Calculated properties

| crystal | symmetry | method | result |
|---|---|---|---|
| C₇H₄O₆Ru | P2₁/c | r2SCAN+rVV10 | distance between the nearest hydrogen and oxygen atoms 1.01 Å; distance between the nearest hydrogen and carbon atoms 1.08 Å; distance between the nearest carbon and oxygen atoms 1.14 Å; distance between the nearest ruthenium and carbon atoms 1.93 Å |
| Na₂BeSiS₄ | I-4 | DFT (r2SCAN) | distance between the nearest beryllium and sulfur atoms 2.12 Å; distance between the nearest silicon and sulfur atoms 2.13 Å; distance between the nearest sodium and sulfur atoms 2.75 Å |
| Ca₇CrN₆ | Pbcn | DFT (r2SCAN) | distance between the nearest chromium and nitrogen atoms 1.84 Å; distance between the nearest calcium and nitrogen atoms 2.33 Å |
| NiPt₃ | C2/m | DFT (r2SCAN) | distance between the nearest nickel and platinum atoms 2.65 Å; dNN(Pt–Pt) 2.70 Å |
| SrMgCd₂F₈ | P2/m | DFT (r2SCAN) | distance between the nearest magnesium and fluorine atoms 2.00 Å; distance between the nearest cadmium and fluorine atoms 2.20 Å; distance between the nearest strontium and fluorine atoms 2.36 Å |
| Mo₂O₄(P₂O₇) | Pnma | DFT (r2SCAN) | distance between the nearest phosphorus and oxygen atoms 1.48 Å; distance between the nearest molybdenum and oxygen atoms 1.66 Å |
| YScHf₂P₄ | P2/m | DFT (r2SCAN) | distance between the nearest hafnium and phosphorus atoms 2.61 Å; distance between the nearest scandium and phosphorus atoms 2.69 Å; distance between the nearest yttrium and phosphorus atoms 2.74 Å |
| Sr₂Ag₂In₃ | C2/m | DFT (r2SCAN) | distance between the nearest silver and indium atoms 2.84 Å; distance between the nearest strontium and silver atoms 3.26 Å |
| Sr3BiTe4 | I4/mmm | r2SCAN+rVV10 | distance between the nearest bismuth and tellurium atoms 3.20 Å; distance between the nearest strontium and tellurium atoms 3.28 Å |
| Pa₂Pt₄BeSi₃ | P-4m2 | DFT (r2SCAN) | distance between the nearest platinum and silicon atoms 2.35 Å; distance between the nearest platinum and beryllium atoms 2.40 Å; distance between the nearest protactinium and beryllium atoms 3.13 Å |
| ScNbPd₁₄ | P4/mmm | DFT (r2SCAN) | distance between the nearest niobium and palladium atoms 2.74 Å; dNN(Pd–Pd) 2.76 Å; distance between the nearest scandium and palladium atoms 2.77 Å |
| ZnGa | Cmcm | DFT (r2SCAN) | dNN(Ga–Ga) 2.68 Å; dNN(Zn–Zn) 2.68 Å |
| Ba₃PdO | C2/c | r2SCAN+rVV10 | distance between the nearest barium and oxygen atoms 2.43 Å; distance between the nearest barium and palladium atoms 3.15 Å |
| Rb₃Ba₂UTe₆ | C2/m | r2SCAN+rVV10 | distance between the nearest uranium and tellurium atoms 3.03 Å; distance between the nearest barium and tellurium atoms 3.46 Å; distance between the nearest rubidium and tellurium atoms 3.58 Å |
| Ca₅Au₄In | P4/mmm | DFT (r2SCAN) | distance between the nearest calcium and gold atoms 3.11 Å; distance between the nearest calcium and indium atoms 3.33 Å |
| C₁₀H₇ClN₂ | P2₁/c | r2SCAN+rVV10 | distance between the nearest hydrogen and nitrogen atoms 1.02 Å; distance between the nearest carbon and hydrogen atoms 1.08 Å; distance between the nearest carbon and nitrogen atoms 1.15 Å; dNN(C–C) 1.37 Å; distance between the nearest carbon and chlorine atoms 1.75 Å |
| Rb₃CeTh₂Se₆ | C2/m | r2SCAN+rVV10 | distance between the nearest thorium and selenium atoms 2.96 Å; distance between the nearest cerium and selenium atoms 3.03 Å; distance between the nearest rubidium and selenium atoms 3.37 Å |
| K₆U₅V₂O₂₃ | P2₁/c | DFT (r2SCAN) | distance between the nearest vanadium and oxygen atoms 1.66 Å; distance between the nearest uranium and oxygen atoms 1.83 Å; distance between the nearest potassium and oxygen atoms 2.56 Å |
| Rb4Nb2Si8O23 | P-1 | DFT (r2SCAN) | distance between the nearest silicon and oxygen atoms 1.58 Å; distance between the nearest niobium and oxygen atoms 1.76 Å; distance between the nearest rubidium and oxygen atoms 2.92 Å |
| YSc2Sb | Cmcm | r2SCAN+rVV10 | dNN(Sc–Sc) 3.08 Å; distance between the nearest scandium and antimony atoms 3.09 Å; distance between the nearest yttrium and antimony atoms 3.14 Å |
| BaMgZnSi₂ | I-4m2 | DFT (r2SCAN) | dNN(Si–Si) 2.44 Å; distance between the nearest magnesium and silicon atoms 2.69 Å; distance between the nearest zinc and silicon atoms 2.69 Å; distance between the nearest barium and silicon atoms 3.45 Å |
| Mg₃NiRh₂ | Cmmm | DFT (r2SCAN) | distance between the nearest magnesium and rhodium atoms 2.62 Å; distance between the nearest magnesium and nickel atoms 2.66 Å |
| Ag₂SiS₃ | C2/c | DFT (r2SCAN) | distance between the nearest silicon and sulfur atoms 2.15 Å; distance between the nearest silver and sulfur atoms 2.43 Å |
| Ba₄Se₃Br | I4/mmm | r2SCAN+rVV10 | distance between the nearest barium and selenium atoms 3.20 Å; distance between the nearest barium and bromine atoms 3.29 Å |
| InCrTaO6 | P42nm | r2SCAN+U | distance between the nearest chromium and oxygen atoms 1.89 Å; distance between the nearest tantalum and oxygen atoms 1.97 Å; distance between the nearest indium and oxygen atoms 2.10 Å |
| C₁₄H₁₀N₄O₄ | P-1 | r2SCAN+rVV10 | distance between the nearest hydrogen and oxygen atoms 1.06 Å; distance between the nearest carbon and hydrogen atoms 1.08 Å; distance between the nearest carbon and nitrogen atoms 1.16 Å; distance between the nearest carbon and oxygen atoms 1.22 Å; dNN(C–C) 1.38 Å |
| CaMg₂TcN₄ | Pmn2₁ | DFT (r2SCAN) | distance between the nearest technetium and nitrogen atoms 1.84 Å; distance between the nearest magnesium and nitrogen atoms 2.08 Å; distance between the nearest calcium and nitrogen atoms 2.33 Å |
| Rb₂TiPoS₂ | Cmcm | r2SCAN+rVV10 | distance between the nearest titanium and sulfur atoms 2.39 Å; distance between the nearest titanium and polonium atoms 2.69 Å; distance between the nearest rubidium and sulfur atoms 3.35 Å |
| orthorhombic PbBi₂Nb₂O₉ | - | DFT (r2SCAN) | distance between the nearest niobium and oxygen atoms 1.87 Å; distance between the nearest bismuth and oxygen atoms 2.16 Å; distance between the nearest lead and oxygen atoms 2.44 Å |
| K₂AcRhO₅ | Immm | DFT (r2SCAN) | distance between the nearest rhodium and oxygen atoms 1.90 Å; distance between the nearest potassium and oxygen atoms 2.70 Å; distance between the nearest actinium and oxygen atoms 2.71 Å |
| ordered CoIn₀.₅Ga₀.₅ | P4/mmm | DFT (r2SCAN) | distance between the nearest cobalt and gallium atoms 2.50 Å; distance between the nearest cobalt and indium atoms 2.70 Å |
| La3Pd3Zn8 | Immm | DFT (r2SCAN) | distance between the nearest palladium and zinc atoms 2.61 Å; dNN(Zn–Zn) 2.62 Å; distance between the nearest lanthanum and zinc atoms 3.06 Å |